First-principles data

Task: estimate the r²SCAN+rVV10 result for C₁₅H₁₂Ag₂N₄O₆S (P-1).
Answer: m_e* (7° from [100]) 2.9 m₀, m_e* (7° from c*) 16 m₀ and effective electron mass along a direction 7° from [010] 47 m₀

Q: What does r2SCAN give for Sr₂LaOsO₆ (P2₁/c)?
A: The m_e*[010] is 0.69 m₀ and the electron effective mass along the a axis is 0.91 m₀.

Task: estimate the r²SCAN+rVV10 result for UTe2Br2 (C2/m).
Answer: effective mass of electrons in the [10−1] direction 0.33 m₀, effective mass of electrons in the [101] direction 2.0 m₀ and m_e*[010] 19 m₀

Q: What does r²SCAN+rVV10 give for C18H16MnN5O4 (P-1)?
A: The effective electron mass along a direction 3° from [010] is 10 m₀.

Q: What does r2SCAN give for Ca3UN4 (P2/c)?
A: The m_e* at 14° from [101] is 3.9 m₀, the m_e* at 14° from [10−1] is 4.3 m₀ and the m_e*[010] is 4.6 m₀.

Q: What does r²SCAN+rVV10 give for TlAgSeCl₆ (P312)?
A: The electron eff. mass (ab plane) is 1.6 m₀ and the effective mass of electrons along the crystallographic c axis is 0.94 m₀.

Q: What does r²SCAN+rVV10 give for Ag₅PSe₄Br₂ (Amm2)?
A: The m_e*[010] is 0.16 m₀, the effective mass of electrons along the crystallographic c axis is 0.23 m₀ and the electron effective mass along the a axis is 0.24 m₀.

Task: estimate the r²SCAN+rVV10 result for NH₄(H₃PO₄)(H₂PO₄) (P2₁/c).
Answer: m_e* at 4° from [101] 0.54 m₀ and electron effective mass perpendicular to that direction 0.51 m₀